compound & symmetry & theory & mean atomic volume [Å^3/atom] \\
\hline
GaInS$_{2}$Se$_{3}$ & Cc & DFT-r2SCAN & 26.6 \\